At the MS1 level, Y substituting for In in phi-AgIn2 (space group I4/mcm) (1 in 16) shows a density of states within about 0.4 eV of the Fermi level of 0.375 states/eV per atom. At the DFT-PBEsol level, Sn substituting for Ga (Sn(Ga)) (site 2 of 3) in tetragonal Y2RuNi3Ga4 (space group P-4m2, no. 115) (on 1 of 16 sublattice sites) shows a density of states within about 0.4 eV of the Fermi level of 0.596 states/eV per atom. At the hybrid DFT (HSE06) level, a neutral Sr vacancy (V(Sr)) in rhombohedral Sr2Au6Zn3 (space group R-3c, no. 167) (cell size N_atoms = 44) shows a density of states within about 0.4 eV of the Fermi level of 0.303 states/eV per atom. At the hybrid DFT (HSE06) level, K substituting for Ba (K(Ba)) (next to 1 Cu and 3 Ga) in monoclinic Ba8CuGa2 (space group C2/m, no. 12) (with 12.5% potassium) shows a density of states within about 0.4 eV of the Fermi level of 0.854 states/eV per atom. According to DFT-PBEsol, monoclinic ordered Hf0.25Zr0.75MoSi (space group Pm, no. 6) has a density of states within about 0.4 eV of the Fermi level of 0.468 states/eV per atom and an energy of mixing from HfMoSi and ZrMoSi in the Pnma structure of 0.401 meV/atom. According to DFT-PBEsol, cubic ordered Ta0.75Nb0.25Ni4Al (space group P-43m, no. 215) has a density of states within about 0.4 eV of the Fermi level of 0.824 states/eV per atom and a highest zone-centre vibration of the computed cell of 431.7 cm⁻¹. At the hybrid DFT (HSE06) level, a neutral Si vacancy (V(Si)) in tetragonal CaLa2Si2 (space group P4/mbm, no. 127) (cell size N_atoms = 30) shows a density of states within about 0.4 eV of the Fermi level of 0.362 states/eV per atom. At the BLYP level, Be substituting for Al (Be(Al)) in C11b Cr2Al (on 1 of 9 sublattice sites) shows a density of states within about 0.4 eV of the Fermi level of 0.783 states/eV per atom. According to DFT-PBEsol, a neutral O vacancy (site 4 of 4) in TiRu3O8 (space group P2/m) (48-atom cell) has a density of states within about 0.4 eV of the Fermi level of 0.636 states/eV per atom. According to hybrid DFT (HSE06), a neutral La vacancy (V(La)) (14-fold site) in trigonal La9In3C2 (space group P-3m1, no. 164) (cell size N_atoms = 28) has a density of states within about 0.4 eV of the Fermi level of 0.591 states/eV per atom. According to LAK, orthorhombic TaTi4Pt3 (space group Cmmm, no. 65) has a density of states within about 0.4 eV of the Fermi level of 1.010 states/eV per atom. According to DFT (LDA), Sn substituting for In (Sn(In)) in hexagonal Hf6PdIn2 (space group P-62m, no. 189) (on 1 of 6 sublattice sites) has a density of states within about 0.4 eV of the Fermi level of 0.968 states/eV per atom. According to r2SCAN+rVV10, NbCoP (space group Pnma) has a density of states within about 0.4 eV of the Fermi level of 0.683 states/eV per atom. At the DFT-PBEsol level, orthorhombic Sr2Au5Al5 (space group Pmmm, no. 47) shows a density of states within about 0.4 eV of the Fermi level of 0.379 states/eV per atom. According to MS-B86bl, hexagonal ordered ScSe0.5S0.5 (space group P63/mmc, no. 194) has a density of states within about 0.4 eV of the Fermi level of 0.381 states/eV per atom. At the hybrid DFT (HSE06) level, a neutral Al vacancy (V(Al)) in cubic TiWMoAl (space group F-43m, no. 216) (cell size N_atoms = 32) shows a density of states within about 0.4 eV of the Fermi level of 0.525 states/eV per atom.